First-principles data

We ran Quantum ESPRESSO (PBE) on a wurtzite (2H) AlN layer 9 µm thick with a dopant density of 2 × 10^15 cm^-3 and found that its voltage at breakdown is 4130 V, its maximum electric field at breakdown is 4.78 MV/cm, its log10(J_tunnel) at VBR is -7.13 A/cm², its field giving 10⁴ impact ionizations per electron per centimeter is 5.47 MV/cm and its electron drift velocity vn at electrical breakdown is 0.954 10⁷ cm/s.

When Ga₄AsP₃ (thickness 1.5 um, dopant conc. 1E+15 cm-3) is calculated with VASP (mBJ), the voltage at breakdown is 73.7 V and the threshold energy for electron-initiated impact ionization is 3.42 eV.

We ran Quantum ESPRESSO (PBE) on a 10-µm-thick 3C-GaN drift layer with a doping concentration of 1 × 10¹⁶ cm⁻³ and found that its voltage at breakdown is 477 V, its log10(J_tunnel) at VBR is -3.81 A/cm², its field giving 10⁴ impact ionizations per electron per centimeter is 1.59 MV/cm, its electron drift velocity vn at electrical breakdown is 1.24 10⁷ cm/s and its impact ionization (II) threshold for holes is 2.80 eV.

We ran PBE bands corrected to HSE06 with PBE electron-phonon scattering, in energy-diffusion and device equations on a 20-µm-thick 4H-BP layer with a doping concentration of 7 × 10¹⁵ cm⁻³ and found that its voltage at breakdown is 481 V and its maximum electric field at breakdown is 1.12 MV/cm.

We ran PBE bands corrected to HSE06 with PBE electron-phonon scattering, in energy-diffusion and device equations on 3C-C (thickness 10 µm, doping 7e15 cm⁻³) and found that its voltage at breakdown is 1710 V.